Simulation summary

PBEsol predicts that the (11-20) surface of CoNi3 (P-6m2) (3.7 Å film) has a nearest-neighbor distance averaged over all atoms of 2.314 Å, a slab thickness between the outermost nuclei of 2.291 Å and a separation of the closest pair of atoms of 2.238 Å.

SevenNet-0 (machine-learned potential) predicts that Cu3Ga3S2O4 (P-1, no. 2) has a cell volume per atom of 13 Å^3/atom.